When monoclinic Rb2Pu2ZrSe6 (C2/m) is calculated with r2SCAN+rVV10, the modulus of the Pu atomic spin moment with SO coupling is 4.63 μ_B and the total spin magnetization with SOC is 9.72 μB per formula unit. We ran r²SCAN on CsPuMo2O8 (P-3m1) and found that its modulus of the Pu atomic spin moment with SO coupling is 4.16 μ_B and its total spin magnetization with SOC is 4.85 μB per formula unit. When orthorhombic CuMnPu2O8 (Cmmm) is calculated with r2SCAN+U, the modulus of the Cu atomic spin moment with SO coupling is 0.72 μ_B, the modulus of the Mn atomic spin moment with SO coupling is 2.84 μ_B, the modulus of the Pu atomic spin moment with SO coupling is 2.64 μ_B and the total spin magnetization with SOC is 7.73 μB per formula unit. When Gd2PuO6 (Immm) is calculated with r2SCAN+U, the modulus of the Gd atomic spin moment with SO coupling is 6.82 μ_B, the modulus of the Pu atomic spin moment with SO coupling is 2.18 μ_B and the total spin magnetization with SOC is 15.86 μB per formula unit. When monoclinic Tl3OsCl7 (Cm) is calculated with r2SCAN+rVV10, the modulus of the Os atomic spin moment with SO coupling is 1.02 μ_B. We ran r2SCAN+U on monoclinic Rb2Sr2NpO6 (C2/m) and found that its modulus of the Np atomic spin moment with SO coupling is 0.99 μ_B and its total spin magnetization with SOC is 0.95 μB per formula unit. When monoclinic Li2PbRuF8 (C2/m) is calculated with r²SCAN, the modulus of the Ru atomic spin moment with SO coupling is 1.12 μ_B. When NaNpWO4(SO4) (C2) is calculated with r²SCAN, the modulus of the Np atomic spin moment with SO coupling is 3.32 μ_B. When tetragonal VPt7Ge2 (I4/mmm) is calculated with r²SCAN, the modulus of the V atomic spin moment with SO coupling is 1.63 μ_B. We ran r²SCAN on cubic Ra2GdOsO6 (Fm-3m) and found that its modulus of the Gd atomic spin moment with SO coupling is 6.80 μ_B and its modulus of the Os atomic spin moment with SO coupling is 1.31 μ_B. We ran r2SCAN+U on monoclinic K2UBr2Cl4 (C2/m) and found that its modulus of the U atomic spin moment with SO coupling is 1.76 μ_B and its total spin magnetization with SOC is 1.90 μB per formula unit. We ran r2SCAN+rVV10 on NpPo (R-3m) and found that its modulus of the Np atomic spin moment with SO coupling is 3.92 μ_B. When monoclinic NiSnSbO6 (C2/c) is calculated with r2SCAN+U, the modulus of the Ni atomic spin moment with SO coupling is 1.75 μ_B. We ran r2SCAN+rVV10 on Mg4MnTe4S (I-4) and found that its modulus of the Mn atomic spin moment with SO coupling is 4.39 μ_B. When monoclinic Na2Ni2NpS4 (C2/m) is calculated with r²SCAN, the modulus of the Ni atomic spin moment with SO coupling is 0.84 μ_B and the modulus of the Np atomic spin moment with SO coupling is 2.83 μ_B. When triclinic AmB2O4Cl (P-1) is calculated with r²SCAN, the modulus of the Am atomic spin moment with SO coupling is 5.30 μ_B and the total spin magnetization with SOC is 5.82 μB per formula unit. When hexagonal Hf6FeTe2 (P-62m) is calculated with r²SCAN, the modulus of the Fe atomic spin moment with SO coupling is 1.25 μ_B and the total spin magnetization with SOC is 0.73 μB per formula unit. When Fe2NiIr (Cmmm) is calculated with r²SCAN, the modulus of the Fe atomic spin moment with SO coupling is 3.15 μ_B. We ran r2SCAN+U on Rb2Li2PuO4 (C2/m) and found that its modulus of the Pu atomic spin moment with SO coupling is 3.39 μ_B. We ran r²SCAN on monoclinic CsHgCdF6 (C2/m) and found that its modulus of the Hg atomic spin moment with SO coupling is 0.30 μ_B. When monoclinic AgNpBr5 (C2/c) is calculated with r2SCAN+U, the modulus of the Np atomic spin moment with SO coupling is 2.85 μ_B. When YbUTe4 (Imm2) is calculated with r2SCAN+rVV10, the modulus of the Yb atomic spin moment with SO coupling is 0.29 μ_B and the modulus of the U atomic spin moment with SO coupling is 1.95 μ_B. We ran r2SCAN+rVV10 on trigonal TlCdPuCl6 (P-31c) and found that its modulus of the Pu atomic spin moment with SO coupling is 4.55 μ_B and its total spin magnetization with SOC is 4.86 μB per formula unit. When orthorhombic USeS (Pnma) is calculated with r²SCAN, the modulus of the U atomic spin moment with SO coupling is 1.81 μ_B and the total spin magnetization with SOC is 1.90 μB per formula unit. When PaPSe (I4/mmm) is calculated with r²SCAN, the modulus of the Pa atomic spin moment with SO coupling is 0.02 μ_B. When monoclinic BiZnCrO5 (P2_1/c) is calculated with r2SCAN+U, the modulus of the Cr atomic spin moment with SO coupling is 0.79 μ_B and the total spin magnetization with SOC is 0.99 μB per formula unit. We ran r²SCAN on tetragonal TaFe4Ni15 (P4/mmm) and found that its modulus of the Fe atomic spin moment with SO coupling is 3.24 μ_B. We ran r²SCAN on trigonal Mg3HfCo8 (P3m1) and found that its modulus of the Hf atomic spin moment with SO coupling is 0.37 μ_B and its total spin magnetization with SOC is 11.60 μB per formula unit. When trigonal Ti6Sn2O (P-3m1) is calculated with r²SCAN, the modulus of the Ti atomic spin moment with SO coupling is 0.22 μ_B. When ZnPuF5 (C2/c) is calculated with r²SCAN, the modulus of the Pu atomic spin moment with SO coupling is 4.20 μ_B. We ran r2SCAN+U on orthorhombic SrEuW4O12 (Pmm2) and found that its modulus of the Eu atomic spin moment with SO coupling is 6.64 μ_B and its total spin magnetization with SOC is 5.96 μB per formula unit. We ran r²SCAN on Rb2CuPtO4 (Amm2) and found that its modulus of the Pt atomic spin moment with SO coupling is 0.34 μ_B.